DFT results

When Ti-site Ga (Ga_{Ti}) in hexagonal TiB₂ (substituted fraction x = 1/8) is calculated with r²SCAN, the lattice constant a is 3.015 Å, the c-axis lattice parameter is 3.273 Å, the average nearest-neighbor distance at the 12-coordinate dopant site is 2.408 Å and the change in average atomic volume is 0.900 %.